According to HISS, the Cu₃Ga₃Rh (0001) surface [P6₃/m] (d_slab = 4.1 Å) has a calculated bandgap energy of 0.0 eV. At the PET-MAD-S 1.6 (machine-learned potential) level, Hg₄SSeTe₈Zn₆ [Cm] shows a G_VRH of 18.78 GPa, a Young's modulus E in the Hill approximation of 49.53 GPa, a max. Γ phonon freq. (computed cell) of 287.4 1/cm, a mixing enthalpy with respect to R3m Hg₂Zn₃SeTe₄ and R3m Hg₂Zn₃STe₄ of -0.308 meV per atom, a νH of 0.319 and a polycrystalline longitudinal sound velocity of 3.291 km/s. At the r2SCAN+SOC level, the point defect W(Ti) in ordered TiIn₀.₅Ga₀.₅ [P4/mmm] (substituted fraction x = 1/16) shows a ΔE_sub of 1.5 eV. According to vdW-DF, a neutral Ti vacancy in TiS2 [I4/m] (36-atom cell, S-rich) (remark: doubtful: it includes the strain energy of another functional's geometry) has a defect formation enthalpy ΔHf of 1.5 eV. According to r²SCAN, the point defect Pt(Pd) (next to 2 Au and 10 Pd) in AuPd₇ [Fm3̄m] (substituted fraction x = 1/28) has a unit-cell edge length a of 7.875 Å, a ⟨dNN⟩ (dopant site, 12-fold coordination) of 2.782 Å and a ΔV_atom/V_atom of 0.038 %. According to HSE, RuSn₄ [Ccce] has a calculated bandgap energy of 0.0 eV. According to DFT-LDA, the BaGeIrO₆ (112̄0) surface [P312] (d_slab = 10.2 Å) (remark: not the ground state) has a magnetization M of 0.1 Bohr magnetons per atom. According to GGA-PBEsol, the Ag₃Te (100) surface [I4/mmm] (d_slab = 4.3 Å) has an electron affinity (EA) of 4.0 eV. At the r2SCAN+SOC level, the AgBiIn (110) surface [F4̄3m] (d_slab = 12.0 Å) (remark: doubtful) shows a density of states N(E) averaged over approximately EF ± 0.2 eV of 0.455 states/eV per atom. At the HSE level, Al₃Co₂PdZr₃ [P6̄2m] shows a density of states N(E) averaged over approximately EF ± 0.2 eV of 0.399 states/eV per atom. According to GGA-PBEsol, As₂Cu₂Y [P3̄m1] has a density of states N(E) averaged over approximately EF ± 0.2 eV of 0.437 states/eV per atom. According to GGA-PBEsol, HgZn2CdS4 [Pm] (remark: doubtful) has a direction-averaged optical dielectric constant of 7.428 and a polarization-averaged long-wavelength refractive index of 2.725. According to r²SCAN, the neutral point defect In(Y) in Cu₃Ga₄InY₂ [P4̄m2] (periodic cell with 30 atoms) has a density of states N(E) averaged over approximately EF ± 0.4 eV of 0.343 states/eV per atom. At the SevenNet-l3i5 (machine-learned potential) level, Co₃RuSi₄Zr₄ [P1̄] shows a shear sound speed (polycrystalline) of 3.147 km/s and a ΘD (elastic) of 423.4 K. According to HSE, La3Ag2Al7 [R-3m] (remark: doubtful: it includes the strain energy of another functional's geometry) has an E_f of -0.5 eV/atom. According to GGA-PBEsol, the point defect Ir(V) in α-O₅V₂ [Pmmn] (substituted fraction x = 1/8) has a total spin magnetic moment of the cell of 2 Bohr magnetons and a maximum atom-resolved spin moment of 0.703 Bohr magnetons.